Experiment gives BP (F-43m) a cohesive energy of 984 kJ/mol (heats of formation).
Task: estimate the AFQMC result for BP [No. 136].
Answer: crystal binding energy relative to isolated atoms 5.099 eV atom⁻¹

Task: estimate the AFQMC result for NaS [No. 2].
Answer: crystal binding energy relative to isolated atoms 3.041 eV atom⁻¹

Task: estimate the AFQMC result for BeCu2Br4 [No. 121].
Answer: crystal binding energy relative to isolated atoms 3.142 eV atom⁻¹

Task: estimate the AFQMC result for SiN [No. 58].
Answer: crystal binding energy relative to isolated atoms 5.782 eV atom⁻¹

Task: estimate the AFQMC result for Au2H2SeS [No. 8].
Answer: crystal binding energy relative to isolated atoms 2.945 eV atom⁻¹

Task: estimate the AFQMC result for AlSF [No. 156].
Answer: crystal binding energy relative to isolated atoms 4.718 eV atom⁻¹

Task: estimate the AFQMC result for AgAlS2 [No. 156].
Answer: crystal binding energy relative to isolated atoms 4.003 eV atom⁻¹

As measured, SrI2 (Pbca) has a cohesive energy of 234.3 kcal/mol (298 K).
Task: estimate the AFQMC result for SrI2 [R-3m].
Answer: crystal binding energy relative to isolated atoms 3.436 eV atom⁻¹

Q: What does AFQMC give for RbLiZnO2 [No. 119]?
A: The crystal binding energy relative to isolated atoms is 3.595 eV atom⁻¹.

Task: estimate the AFQMC result for Al2SiTe [No. 122].
Answer: crystal binding energy relative to isolated atoms 3.782 eV atom⁻¹

Task: estimate the AFQMC result for AlTe [No. 164].
Answer: crystal binding energy relative to isolated atoms 3.473 eV atom⁻¹

In experiments on CaF2 (Fm-3m), the cohesive energy is 1548 kJ/mol (298 K, enthalpy of atomization at 25 C).
Q: What does AFQMC give for CaF2 [No. 58]?
A: The crystal binding energy relative to isolated atoms is 5.329 eV atom⁻¹.

Task: estimate the AFQMC result for CdN2F2 [C2/m].
Answer: crystal binding energy relative to isolated atoms 3.932 eV atom⁻¹

Q: What does AFQMC give for CuAgB2O4 [No. 5]?
A: The crystal binding energy relative to isolated atoms is 5.334 eV atom⁻¹.

Measurements on CaO (Fm-3m) find a cohesive energy of 1062 kJ/mol (standard enthalpy of atomisation).
Q: What does AFQMC give for CaO?
A: The crystal binding energy relative to isolated atoms is 5.522 eV atom⁻¹.

Q: What does AFQMC give for LiAuF2 [No. 166]?
A: The crystal binding energy relative to isolated atoms is 3.664 eV atom⁻¹.